DFT results

| compound | symmetry | theory | result |
|---|---|---|---|
| SrMg3GeN4 | Cm | DFT-r2SCAN | enthalpy of formation -0.83 eV atom⁻¹ |
| FrCl3 | Pnma, No. 62 | r²SCAN+rVV10 | nearest-neighbour spacing d(Cl–Cl) 2.21 Å; closest Fr–Cl contact distance 3.46 Å |
| Ba8Y4CuW3O24 | I4/mmm, No. 139 | r²SCAN shifted to the HSE06 gap | long-wavelength index of refraction 2.03; optical dielectric constant 4.14; refractive index at 589 nm 2.08; optical birefringence (λ → ∞) 0.032; optical anisotropy Δn (589 nm) 0.043; threshold energy for direct absorption of 1 per micrometer 3.46 eV |
| NaLi2TlI4 | I-42m | r²SCAN+rVV10 | average net Bader charge per Na atom 0.86 e; average net Bader charge per Li atom 0.90 e; average net Bader charge per Tl atom 0.58 e; average net Bader charge per I atom -0.81 e |
| KTh2(PO4)3 | C2/c, No. 15 | DFT-r2SCAN | dE_g/dP 43.5 meV/GPa; calculated dE_g/d ln V -3.99 eV; calculated aV (lowest direct gap) -4.15 eV; bulk modulus 91.8 GPa |
| MnVO4 | C2/m | r²SCAN+U | effective mass of electrons 1.10 m₀ |
| Ru2Ge | Pnma, No. 62 | DFT-r2SCAN | N(EF) 0.79 per eV per atom |
| Ca2InRuO6 | P21/c, No. 14 | DFT-r2SCAN | spacing between the uppermost valence band and the next one of like spin 0.12 eV |